According to r2SCAN+rVV10, initially bare Cu(111), after adsorbing 27.3 F per nm² (0.66 nm² cell) (remark: a rebuilt layer, which a real surface needn't reach; from a provisional projection) has an average F–Cu ICOHP of added F bonded to 3 Cu of -1.38 eV and an average F–Cu ICOBI of added F atoms coordinated to 3 Cu of 0.16.
At the PBEsol on HSE06 geometries level, a defect pair of fluorine at an interstitial site and a silicon monovacancy (F_i–V_Si) in 4H-silicon carbide (4H polytype, charge -1, spin 1, on the hexagonal site of Si, about Cs symmetry, nucleus: C with 3 Si at 1.81 to 1.83 Å, with the most spin, mean of 3 alike) shows an isotropic HFCC for ¹³C of 43.9 MHz, a dipolar part of the ¹³C hyperfine interaction, (A∥ − A_iso)/2 of 21.3 MHz and a ∫(ρ↑ − ρ↓) dV over the atom's Voronoi cell of 0.472 electrons.
At the RPBE//rev-vdW-DF2 level, SiH2F2(ads) → SiH2F(ads) + F(ads) on NiSi(111) with mixed Ni/Si termination shows an apparent activation barrier, referenced to the gas-phase reactant of 0.89 eV.
At the r²SCAN level, Fe on Al's site at the intrinsic stacking fault on (111) in AlAs (space group F-43m) (charge 0) shows a QTAIM charge of Fe in the site adjacent to the fault plane of 0.88 e, a d_min(Fe–X) at the site nearest the fault plane, X = any neighboring atom of 2.441 Å, a Q_Bader(Fe), far from the fault of 0.88 e, a shortest interatomic distance to Fe at a site far from the fault of 2.441 Å and a V_rel (far from the fault) of -0.8 Å^3.
According to r²SCAN, the bcc Mo Σ19 (116)[1-10] symmetric tilt grain boundary containing Sn (solute concentration at the boundary of 1 atom/0.61 nm²) (remark: this method missed its lab check) has a lowest segregation energy, referenced to a substitutional site in bulk Mo (negative values favour segregation) of -1.16 eV.
At the a collision-limit estimate on r2SCAN-D4//PBE0-D3(BJ) level, the gas-phase reaction Zn(NMe2)(OiPr) → Zn(NMe2) + OiPr (remark: not checked against measurements) shows an upper-limit estimate of log10(k_∞ / s⁻¹) at T = 200 °C of -18.7, an upper-limit estimate of log10(k_∞ / s⁻¹) at T = 300 °C of -12.0 and an upper-limit estimate of log10(k_∞ / s⁻¹) at T = 400 °C of -7.3.
At the r²SCAN level, a Zn atom (bonded to 4 O; 3.40 Å from the defect) at interstitial H (charge -1; as H on metal; nearest metals Zn at 1.7 Å, In at 2.0 Å, Zn at 2.4 Å, Zn at 3.1 Å and Ga at 3.3 Å) in a-InGaZnO (In:Ga:Zn = 1:1:4) (remark: not checked against measurements; a learned potential made the glass; usually not the lowest form at this charge; without the cell's charged background, about 0.2 eV higher per unit of positive charge; with the core hole its sign may differ) shows a Zn 1s binding energy shift in the initial-state approximation, relative to the Zn mean in the pristine film of -0.07 eV and a Zn 1s BE shift (initial state only, same atom, defective minus pristine) of 0.12 eV.
According to ωB97X-D3(BJ), gaseous In(NMe3)⁺ (singlet, cation of: (trimethylamine)indium) has a r(In-N) of 2.393 Å.
According to HSE06, interstitial C near the interface of SiO2 on 4H-SiC(1-100) (0.1 Å into the amorphous SiO2 from interface 1, bonded to 1 C + 1 O + 1 Si at charge +2, bonded to 1 C + 3 Si at charge -2) (remark: one site in one model; this method missed its lab check) has an isotropic hyperfine constant a_iso for C-13 on the atom carrying the most spin, charge state -1 of 78.4 MHz.
According to HSE06, a gallium monovacancy (V_Ga) in β-gallium oxide (charge +1, spin 1, on the Ga site with 4 O at a mean 1.84 Å, about C1 symmetry, nucleus: O with 1 O at 1.31 Å and 1 Ga at 1.99 Å, 5.6 Å from the atom with the most spin) (remark: a lower, rearranged state exists; the state is in doubt) has a principal component of A(¹⁷O) with the smallest absolute value of 13.7 MHz, a ¹⁷O principal hyperfine coupling constant (middle by magnitude) of 16.2 MHz, a ¹⁷O principal hyperfine coupling constant (largest in magnitude) of -89.0 MHz and a core-polarization contribution to the ¹⁷O isotropic hyperfine coupling constant of 28.5 MHz.
At the G₀W₀@r2SCAN + r2SCAN relaxation energies level, oxygen incorporated on the phosphorus sublattice (O_P) in zinc blende boron phosphide (remark: a lower state may be missing; a charge may not be stable; not converged with the cell's size; not checked against measurements) shows a (-/0) thermodynamic transition level above the valence band edge of 1.92 eV.
According to transition-state theory on ωB97M-V//r2SCAN+rVV10 (no better than guessing on published processes), the initial uptake of HfCl4 after the inhibitor trimethoxy(propyl)silane (100 Pa; a full layer wherever it stays) on amorphous MoO3 with 4.1 OH per nm² (a model of molybdenum's native oxide) versus amorphous SiO2 with 4.1 OH per nm² (precursor at 10 Pa) (remark: r2SCAN+rVV10 missed its lab check on sticking probabilities; first steps on ideal surfaces, not a film's selectivity; one patch of a glass that a learned potential made; the slab has a lower form; this approach missed its lab check on selectivity; uptake on oxidised Mo is rough) has a lg of the uptake rate on surface-oxidised Mo relative to that on SiO2, at 150 °C of -0.2.
At the r2SCAN on HSE06 geometries level, B on Ga's site next to B on Ga's site in wurtzite GaN (space group P63mc) (charge +1, spin 1/2, about C1 symmetry, nucleus: B with 3 N at 1.52 to 1.53 Å, part of the defect, 2.92 Å from the atom with the most spin) shows a C_Q(¹¹B) of 3.59 MHz and a ∫(ρ↑ − ρ↓) dV over the atom's Voronoi cell of -0.001 electrons.
According to rev-vdW-DF2, the reaction CH2NH* → CH2* + NH* on Si-terminated TaSi2(10-12) (remark: this method missed its lab check; the surface itself rearranges) has an activation energy from the adsorbed reactant of 0.97 eV and an apparent activation barrier, referenced to the gas-phase reactant of -1.08 eV.
At the r2SCAN ΔSCF on r2SCAN+rVV10 geometries level, an O atom (bonded to C and Hf; one of 4 alike) of intact adsorbed Hf(OEt)4 on (0001) face of beta-Si3N4 bearing 6.0 NH2 and 6.0 NH species per square nanometre (adsorbate coverage of 0.67 per nm²) (remark: not checked against measurements) shows a core-level O 1s binding-energy shift (relative to O bonded to C and Hf in gaseous Hf(OEt)4) of -1.38 eV, an initial-state part of the O 1s shift (relative to O bonded to C and Hf in gaseous Hf(OEt)4) of -0.54 eV and a final-state (screening) part of the O 1s shift (relative to O bonded to C and Hf in gaseous Hf(OEt)4) of -0.84 eV.
According to RPBE//r2SCAN+rVV10, the ligand transfer F* + SiCl2(CH3)2 → Cl* + SiFCl(CH3)2, which hands Cl to a top Zr atom (originally bonded to 5 F and 3 O) on fluorinated m-ZrO2(-111) with 18.0 F/nm² (1.33 nm² supercell) (remark: r2SCAN+rVV10 missed its lab check on barriers; the starting site has a lower form; the surface is metastable, as it has a lower form) has an activation energy E_a, referenced to the adsorbed state of 1.41 eV, a ΔE_TS (relative to the separated reactants) of 1.71 eV and a transition-state energy relative to the adsorbed products of 0.71 eV.
At the harmonic transition-state theory on rev-vdW-DF2 level, H elimination from cyclo[CH(SiH2)CHCHCHCH]* to give cyclo[CH(SiH)CHCHCHCH]* + H* on the Si-terminated (011) face of RhSi in the MnP structure (b < a < c) (remark: this method missed its lab check on barriers) shows a base-10 logarithm of the forward reaction rate constant in s⁻¹ at 200 °C of 8.6, a base-10 logarithm of the forward reaction rate constant in s⁻¹ at 300 °C of 9.4, a base-10 logarithm of the forward reaction rate constant in s⁻¹ at 400 °C of 10.1 and a log10 of the reverse rate constant in s⁻¹ at 300 °C, per site at unit coverages of 10.3.
According to r²SCAN, a Ga atom (bonded to 4 O; 3.77 Å from the defect) at an O vacancy holding one H (charge -1; as H on metal; the missing O was bonded to 3 In and 1 Zn; nearest metals Zn at 1.6 Å, In at 1.9 Å, In at 2.4 Å, In at 2.4 Å and Ga at 3.5 Å) in amorphous InGaZnO4 (remark: such values missed their lab check; a learned potential made the glass; metals trap two of the electrons, and in HSE06 such forms are almost never as stable as charge +1) has a ⁷¹Ga quadrupole coupling constant (C_Q) of 10.2 MHz and an EFG asymmetry parameter η of 0.69.
According to CCSD(T)//PBE0-D3(BJ), the gas-phase reaction Sn(OMe)4 → SnH(OMe)3 + HCHO (remark: not checked against measurements) has a molar enthalpy of reaction, Δ_rH_m, at 298 K of 101.4 kJ mol⁻¹.
According to transition-state theory on rev-vdW-DF2//r2SCAN+rVV10, the reaction O-H* + hexyne → O-(hexyne·H)* (hexyne = 3-hexyne) on amorphous HfO2 with 6.7×10¹⁴ OH/cm² (1.19 nm² supercell, gas pressure 10 Pa) (remark: this method missed its lab check on sticking probabilities; a lower path may exist; one patch of a glass that a learned potential made) has an Arrhenius activation energy of the surface reaction starting from the adsorbed state at 250 °C of 1.62 eV, a log10 of the rate constant from the adsorbed state in s⁻¹ at 250 °C of -4.8, a common logarithm of the rate coefficient for the reverse process (per second) at 250 °C of -12.4 and a log10 of the reaction probability per surface collision at 250 °C of -15.3.
At the r2SCAN on r2SCAN+rVV10 geometries level, reacted HCl (split into Cl (on In) and H (on P)) on bare InP(110) (coverage 0.68 per nm²) (remark: other products may be lower) shows a vacuum-level shift upon adsorption (vs. the adsorbate-free surface) of 0.29 eV.
At the rev-vdW-DF2 level, CH3CH2CH(ads) → CH3CH2C(ads) + H(ads) on CoSi(100) with mixed Co/Si termination (remark: this method missed its lab check) shows an activation energy from the adsorbed reactant of 0.66 eV.
According to transition-state theory on ωB97M-V//r2SCAN+rVV10, butylphosphonic acid adsorbed on H-passivated Si(100)-2×1 with each dimer atom bonded to one H (surface cell area 1.18 nm²) (remark: not checked against measurements) has a log10(k_des/s⁻¹) for molecular desorption at 150 °C of 10.2, a log10(k_des/s⁻¹) for molecular desorption at 250 °C of 11.8 and a log10(k_des/s⁻¹) for molecular desorption at 350 °C of 12.9.
According to scalar-relativistic r2SCAN, an isolated Na⁰–Mn⁰ atom pair (different orbitals for different spins, lowest state found) has a ⟨S²⟩ at 0.45 Å of 2.07, a ⟨S²⟩ at 0.5 Å of 2.08, a ⟨S²⟩ at 0.6 Å of 2.05, a ⟨S²⟩ at 0.7 Å of 2.01, a ⟨S²⟩ at 0.8 Å of 2.01 and a ⟨S²⟩ at 0.9 Å of 2.02.
According to r²SCAN, P63mc ZnO containing 2.6×10²¹ cm⁻³ of Nb_Zn substitutional defects (6.25% of Zn sites) (periodically repeated neutral dopants, lattice constants fixed at the undoped r2SCAN values, no SOC) (remark: the same calculation in HSE06 missed its lab check) has an electron conductivity effective mass of 0.607 mₑ and a bare free-carrier plasmon energy of 2.45 eV.
At the PBEsol on HSE06 geometries level, iron incorporated on the silicon sublattice (Fe_Si) in disilicon dinitride oxide (space group Cmc2_1) (charge 0, spin 2, about C1 symmetry, nucleus: Si with 1 O at 1.62 Å and 3 N at 1.70 to 1.73 Å, 3.11 Å from the atom with the most spin) shows a ∫(ρ↑ − ρ↓) dV over the atom's Voronoi cell of 0.022 electrons.
According to HSE06-D3(BJ)//r2SCAN+rVV10, tricarbonyl(cycloheptatriene)molybdenum adsorbed on a full inhibitor layer of acetic acid (bound by AcOH + OH* → C2H3O2* + H2O; 5.4 per nm²), less one molecule per cell, on amorphous Al2O3 with 7.2 OH per nm² (1.11 nm² cell) (remark: not checked against measurements; one patch of a glass that a learned potential made; the reference layer relaxed to a lower form; the slab has a lower form) has a molecular ΔE_ads (negative for binding) of -0.92 eV.
According to RPBE//rev-vdW-DF2, β-triniobium octabromide (remark: not checked against measurements; open d shells are described poorly without a U) has a harmonic formation free energy at 200 °C relative to solid Nb and gaseous Br2 at 1 bar of -0.557 eV/atom, a harmonic formation free energy at 300 °C relative to solid Nb and gaseous Br2 at 1 bar of -0.494 eV/atom and a harmonic formation free energy at 400 °C relative to solid Nb and gaseous Br2 at 1 bar of -0.432 eV/atom.
According to HSE06, N substituting for Se in free-standing monolayer 1T-PtSe2 (remark: such sites, shapes and spins missed their lab check) has a spin magnetic moment per supercell, charge state +1 of 0.0 μ_B, a nearest-neighbor distance of the N atom (to Pt) in the +1 charge state of 2.05 Å, a Bader charge on N (q = +1) of -0.64 e, a spin magnetic moment per supercell, charge state 0 of 1 μ_B, a nearest-neighbor distance of the N atom (to Pt) in the 0 charge state of 2.10 Å and a Bader charge on N (q = 0) of -0.68 e.
According to r2SCAN + Landauer transport, the Σ17 (530)[001] symmetric tilt grain boundary in CsCl-type RhAl (remark: this method missed its lab check on pure metals' clean boundaries) has a specific resistance of 3.41 fΩ m², an average electron reflection coefficient of 59.5 % and a G/A (Landauer) of 0.1743 ×10¹⁵ S/m².
According to ωB97X-D3(BJ), the precursor complex for gas-phase conversion of WCl5 and Si(NH2)(OSiH3)3 into W(NH2)Cl4 and SiCl(OSiH3)3 (doublet; second reactant: a molecular model of an amino group on oxide; surface modeled: silicon oxynitride) has an entropy relative to the separated reactants at 298 K and 1 bar of -207.0 J/(mol K), a Hirshfeld charge of the first reactant fragment of -0.11 e and a N_α − N_β on the first reactant fragment of 0.98.
According to r2SCAN+rVV10, B4-type GaN with 25% of its cation sites occupied by Sc, columnar dopant ordering along the c axis (stress-free Ga36Sc12N48 supercell, coherent polarization reversal via the layered hexagonal structure) (remark: not checked against measurements) has a switching barrier E_b of 278.2 meV per formula unit and a relative energy of the reversed state (initial state = 0, dopants not redistributed) of -0.1 meV per formula unit.